DFT results

PET-MAD-S 1.6 (machine-learned potential) predicts that TaNbB2 (Amm2) (+3% uniaxial strain along [100]) has an E_strained − E_unstrained of 13.29 meV atom⁻¹ and a σ (uniaxial, tension positive) of 12.28 GPa. DFT (PBEsol) gives MgCdZn2S4 (P3m1) (-3% uniaxial strain along [0001]) an E_strained − E_unstrained of 5.442 meV atom⁻¹ and a σ (uniaxial, tension positive) of -2.642 GPa. DFT (LDA) predicts that ZnCd3O4 (P-43m) (-1% biaxial strain in the (111) plane) has an E_strained − E_unstrained of 1.327 meV atom⁻¹ and an avg. in-plane stress (+ = tension) of -1.465 GPa. CHGNet 0.3.0 (machine-learned potential) predicts that rhombohedral trinickel diselenide (R32) (-1% biaxial strain in the (0001) plane) has an E_strained − E_unstrained of 1.182 meV atom⁻¹ and an avg. in-plane stress (+ = tension) of -1.202 GPa. PET-OMat-S (machine-learned potential) predicts that WTiSi2 (Pmc2_1) (+1.5% uniaxial strain along [010], other dimensions held) has an E_strained − E_unstrained of 3.893 meV atom⁻¹ and a σ (uniaxial, tension positive) of 5.700 GPa. DFT (PBE) predicts that MgCd2SeTe2 (Cm) (-1.5% uniaxial strain along [010]) (remark: doubtful: the cell isn't fully relaxed) has an E_strained − E_unstrained of 1.012 meV atom⁻¹ and a σ (uniaxial, tension positive) of -0.624 GPa. PET-OMat-S (machine-learned potential) gives ScTlSe2 (R-3m) (-3.6% uniaxial strain along [0001]) an E_strained − E_unstrained of 7.002 meV atom⁻¹ and a σ (uniaxial, tension positive) of -2.300 GPa. DFT (PBEsol) gives Heusler YbAu2In (+1.5% biaxial strain in the (111) plane) an E_strained − E_unstrained of 4.016 meV atom⁻¹ and an avg. in-plane stress (+ = tension) of 2.171 GPa.